Calculated properties

r²SCAN predicts that BaMg2AuSi (1 0 0) (I4mm) (6.8 Å thick layer) has an E_surf of 0.95 J/m².
r²SCAN gives Ge9C (1 0 0) (Imm2) (3.8 Å thick layer) an E_surf of 0.80 J/m².
AM05 predicts that Au6Ag5In (0 0 1) (Immm) (12.2 Å thick layer) (remark: doubtful: it includes the strain energy of another functional's geometry) has an E_surf of 1.32 J/m².
WC gives InGaS2 (0 1 0) (C2/c) (11.9 Å thick layer) an E_surf of 0.22 J/m².
PBEsol gives Sc2Te3 (10-10) (R-3) (8.1 Å thick layer) an E_surf of 0.59 J/m².
N12 predicts that LiZrRhSn (1 1 0) (F-43m) (6.8 Å thick layer) (remark: doubtful: it includes the strain energy of another functional's geometry) has an E_surf of 1.95 J/m².
HISS gives ScBiO3 (0 0 1) (P2_1/c) (11.3 Å thick layer) (remark: doubtful: it includes the strain energy of another functional's geometry) an E_surf of 0.43 J/m².
r²SCAN gives the (001) surface of CaGeO3 (C2/c) (5.4 Å film) an E_surf of 0.91 J/m².